Calculated properties

- In5AlAs4N2 [Pmm2]: r2SCAN meta-GGA density of states within about 0.4 eV of the Fermi level 0.045 states/eV per atom
- tetragonal SmLaSb₂Te₂ [P4mm], -0.75% (100) biaxial strain: PET-OMat-S (machine-learned potential) volume 30.2 Å³ per atom
- trigonal NbW₃SSe₇ [P3m1]: DFT-LDA (remark: doubtful) density of states within about 0.4 eV of the Fermi level 0.216 states/eV per atom
- trigonal MgCd₂PAs [P3m1], under uniaxial strain of +2.4% in the [11-20] direction: GGA-PBEsol volume 21.1 Å³ per atom
- rhombohedral ordered Ga₃.₅Al₀.₅NAs₃ [R3]: PET-OMAD-S (machine-learned potential) energy of formation -0.20 eV per atom
- hexagonal NbAl [P-6m2]: LDA (VWN) density of states within about 0.2 eV of the Fermi level 0.699 states/eV per atom, mean Fermi velocity 4.718 10⁵ m/s
- hexagonal TiCuSn [P6₃mc], +4.5% shear, axes [1-100] and [11-20]: GGA-PBEsol mean distance to the nearest neighbour 2.593 Å, shortest distance from Sn to its first shell of neighbours 2.508 Å, longest distance from Sn to its first shell of neighbours 3.216 Å
- SrPbNb2O6 [I-42m]: GGA-PBE energy of formation -2.44 eV per atom